First-principles data

## an adatom of Cl on free-standing monolayer arsenene (buckled honeycomb)
rev-vdW-DF2 results
remark: not checked against measurements
binding energy of the free neutral atom to the sheet (positive if bound): 1.74 eV